First-principles data

r2SCAN + SOC predicts that Ga₃CrV₁₂ (Pmmm) has a magnetocrystalline anisotropy constant of 0.021 MJ/m³, a magnetocrystalline anisotropy energy of 0.0095 meV per magnetic atom, an anisotropy field B_a of 0.24 T, a magnetic hardness parameter of 0.74 and a theoretical maximum energy product of 10 kJ/m³.
r2SCAN + SOC gives KGeVTe₃ (P2₁/m) a magnetocrystalline anisotropy constant of 0.021 MJ/m³ and a magnetocrystalline anisotropy energy of 0.024 meV per magnetic atom.
r2SCAN + SOC gives FeLi₆N₄ (P4₂/nmc) a magnetocrystalline anisotropy constant of 0.028 MJ/m³ and a magnetocrystalline anisotropy energy of 0.017 meV per magnetic atom.
r2SCAN + SOC gives V2RhIr (Amm2) a magnetocrystalline anisotropy constant of 0.062 MJ/m³ and a magnetocrystalline anisotropy energy of 0.010 meV per magnetic atom.
r2SCAN + SOC predicts that CrCo2Pd9 (P4/mmm) has a magnetocrystalline anisotropy constant of 0.083 MJ/m³ and a magnetocrystalline anisotropy energy of 0.030 meV per magnetic atom.
r2SCAN + SOC gives Ti4Fe2Ga5 (P2/m) a magnetocrystalline anisotropy constant of 0.0028 MJ/m³ and a magnetocrystalline anisotropy energy of 0.0015 meV per magnetic atom.
r2SCAN + SOC predicts that Ru₃V₂Si (Cmmm) has a magnetocrystalline anisotropy constant of 0.018 MJ/m³ and a magnetocrystalline anisotropy energy of 0.0059 meV per magnetic atom.
r2SCAN + SOC gives Fe₂TaTi₃ (P4/mmm) a magnetocrystalline anisotropy constant of -0.23 MJ/m³ and a magnetocrystalline anisotropy energy of -0.042 meV per magnetic atom.